Simulation summary

## Co4Ni2Ir3 [C2/m]
r2SCAN + SOC results
orbital magnetic moment of nickel with spins along the b axis: 0.041 μ_B

## Zr3Fe3NiGe2 [P-62m]
r2SCAN + SOC results
m_L(Zr) with spins along the c direction: -0.020 μ_B
m_L(Fe) with spins along the c direction: 0.063 μ_B
orbital magnetic moment of zirconium with spins along the a axis: -0.018 μ_B
orbital magnetic moment of iron with spins along the a axis: 0.067 μ_B

## SnTcF6 [R-3]
r2SCAN + SOC results
m_L(Tc) with spins along the c direction: -0.051 μ_B
m_L(F) with spins along the c direction: 0.003 μ_B
orbital magnetic moment of technetium with spins along the a axis: -0.054 μ_B
orbital magnetic moment of fluorine with spins along the a axis: 0.003 μ_B

## Fe4Zn [I4/m]
r2SCAN + SOC results
m_L(Fe) with spins along the c direction: 0.047 μ_B
m_L(Zn) with spins along the c direction: -0.003 μ_B
orbital magnetic moment of iron with spins along the a axis: 0.050 μ_B
orbital magnetic moment of zinc with spins along the a axis: -0.003 μ_B

## MnFe3P2 [Pmc21]
r2SCAN + SOC results
orbital magnetic moment of manganese with spins along the a axis: 0.021 μ_B
m_L(Mn) with spins along the c direction: 0.019 μ_B

## Y2Fe2B2CN [P4mm]
r2SCAN + SOC results
m_L(Fe) with spins along the c direction: 0.042 μ_B
orbital magnetic moment of iron with spins along the a axis: 0.050 μ_B

## Hf2FeNi [P4/mmm]
r2SCAN + SOC results
m_L(Hf) with spins along the c direction: -0.026 μ_B
m_L(Ni) with spins along the c direction: 0.017 μ_B
orbital magnetic moment of hafnium with spins along the a axis: -0.017 μ_B

## Mn2FeIr9 [P4/mmm]
r2SCAN + SOC results
m_L(Fe) with spins along the c direction: 0.102 μ_B
orbital magnetic moment of iron with spins along [110]: 0.104 μ_B